First-principles data

With PBEsol, we obtain for the band of the antisymmetric deformation of CH3 bonded to N (4 modes per cell) at the reacting site before the step O-Hf(C5H5)(NMe2)(OH)* + H2O → O-Hf(C5H5)(OH)2* + HNMe2 (earlier: HfCp(NMe2)3 binds at O-H and loses NMe2 as HNMe2, then H2O replaces the grafted group's NMe2 with OH, releasing HNMe2) on (101)-oriented alpha-cristobalite SiO2 with 4.9 Q3 Si-OH surface sites per nm² (1.6 nm² cell) (remark: not checked against measurements; rough, from few k-points) an infrared band strength per cell, summed over the two in-plane axes of 20 km/mol.